Computed values

crystal & space group & system & functional & result \\
\hline
Sn$_5$Ge$_{10}$Pb & No. 156 & under biaxial strain of +2% in the (0001) plane & r2SCAN & unit cell dimension a 4.344 angstrom; cell length c 27.93 angstrom; ρ$_{calc}$ 5.555 g cm⁻³; ⟨d$_{NN}$⟩ 2.582 angstrom; minimum distance from Ge to its nearest neighbors 2.447 angstrom; d$_{max}$ from Ge to its first coordination shell 2.757 angstrom \\
chalcopyrite InAuSe$_2$ & - & - & LDA & lowest zone-centre optic mode frequency (negative when imaginary) -27.78 cm⁻¹ \\
SnAg$_2$Ca$_3$ & No. 123 & at the lattice parameters of Ca$_3$Ag$_2$Ga & r2SCAN & DOS within ~0.2 eV of E$_F$ 0.475 states/eV per atom \\
Bi$_2$O$_2$Te & No. 139 & +3% shear, axes [100] and [001] & HSE12s & calculated band-gap energy 0.28 eV \\